{"compound": "fully passivated Si(100)-2×1 with one NH₂ on each dimer atom along one side of the row and one H on each along the other", "system": "band of the rock of NH2 bonded to Si (the higher in wavenumber of 2 such; one mode per cell) at the reacting site after the step N-H* + MoO2Cl2 → N-MoO2Cl* + HCl, 1.2 nm² cell", "method": "PBEsol", "remark": "the product may have lower forms", "ω_harm [cm-1]": 868}